r²SCAN predicts that triclinic tungstia has a shear modulus of 43 GPa and a Young modulus of 97 GPa.